a-Fe₆₈Si₂₀B₁₂ (at.%) by r²SCAN (remark: a learned potential made the glass; some cells are partly ordered) → dens. 6.75 g/cm³
melt-quenched amorphous (Al₂O₃)₀.₄₇₇(La₂O₃)₀.₂₆₆(Ta₂O₅)₀.₀₉₂(SiO₂)₀.₁₆₅ by a learned potential → ρ_mass 4.666 g/cm³, atomic number density 73.417 atoms/nm³, cation coordination number (average) 5.299
amorphous Si95Ti5 oxide by r²SCAN+rVV10 (remark: a learned potential made the glass) → mass density ρm 2.240 g/cm³, elastic modulus 67.032 GPa, avg. CN of cations 4.025, average distance between bonded atoms 1.632 Å, energy of formation -2.986 eV per atom
melt-quenched amorphous Si₀.₅₂Al₀.₄₈O₁.₂₈N₀.₃₂ by r²SCAN+rVV10 (remark: a learned potential made the glass) → mass density ρm 2.785 g/cm³, elastic modulus 122.759 GPa, avg. CN of cations 4.191, average distance between bonded atoms 1.739 Å, energy of formation -2.625 eV per atom